{"formula": "NiRuW₂", "sg": "I4/mmm", "xc": "SevenNet-l3i5 (machine-learned potential)", "elastic constant C11 [GPa]": 287.6, "elastic constant C12 [GPa]": 297.1, "elastic constant C13 [GPa]": 247.2, "elastic constant C33 [GPa]": 340.9, "elastic constant C44 [GPa]": 143.8}
{"formula": "TaCuAg", "sg": "P4/nmm", "xc": "PET-OMat-S (machine-learned potential)", "elastic constant C11 [GPa]": 210.4, "elastic constant C12 [GPa]": 108.1, "elastic constant C13 [GPa]": 106.5, "elastic constant C33 [GPa]": 164.3, "elastic constant C44 [GPa]": 48.80}